Cd2OTe [I-42d, #122], (110) surface plane, 8.2 Å thick film
functional: N12-SX
computed band gap: 1.42 eV